Calculated properties

compound, symmetry, system, functional, result
Sn₅GeSi₄, Cm, "Si-site P (next to 4 Sn), 1 in 12", DFT-r2SCAN, lattice parameter a 7.378 Å; b-axis lattice constant 21.28 Å; cell parameter along the c axis 4.281 Å; average distance from the dopant site to its 4 nearest neighbors 2.633 Å; change in average atomic volume 0.699 %
Mn2CoNi5, P4/mmm, "Ag substituting for Mn (next to 12 Ni), 1 in 8", DFT-r2SCAN, lattice parameter a 3.602 Å; cell parameter along the c axis 7.043 Å; average distance from the dopant site to its 12 nearest neighbors 2.567 Å; change in average atomic volume 1.185 %
SrInAlGe2, P3m1, "Sn substituting for Al, 1 in 9", DFT-r2SCAN, lattice parameter a 4.401 Å; cell parameter along the c axis 7.529 Å; average distance from the dopant site to its 4 nearest neighbors 2.797 Å; change in average atomic volume 0.938 %
TlAu3O6, C2/m, -, r²SCAN+D3(BJ), lattice parameter a 10.59 Å; b-axis lattice constant 6.728 Å; cell parameter along the c axis 4.081 Å
BaRhIrSn2, I-4m2, -, DFT-r2SCAN, lattice parameter a 4.483 Å; cell parameter along the c axis 12.05 Å
chalcopyrite AgGaSe2, I-42d, "Hg substituting for Ag, 10% Hg", DFT-r2SCAN, lattice parameter a 6.049 Å; cell parameter along the c axis 11.02 Å; average distance from the dopant site to its 4 nearest neighbors 2.770 Å; change in average atomic volume 1.341 %
2H-NiBaO₃, -, "Ni-site Ga, 1 in 6", DFT-r2SCAN, lattice parameter a 5.655 Å; cell parameter along the c axis 4.826 Å; average distance from the dopant site to its 6 nearest neighbors 1.985 Å; change in average atomic volume 1.185 %
orthorhombic MgSiN₂, -, "Si-site Au, 12.5% Au", DFT-r2SCAN, lattice parameter a 5.377 Å; b-axis lattice constant 6.480 Å; cell parameter along the c axis 5.061 Å; average distance from the dopant site to its 4 nearest neighbors 2.100 Å; change in average atomic volume 3.986 %